When a 2D sheet of GaAlTeSe is calculated with DFT-PBEsol, the ΔE_mix vs. isostructural 2D Al2TeSe and 2D Ga2TeSe is -14.00 meV/atom.